Simulation summary

Compound	Space group	Functional	Formation energy referenced to the P4/mmm phases of LiGaO2 and LiAlO2 [meV atom⁻¹]
Li3Al2GaO6	C2/m	PBE+D3	4.521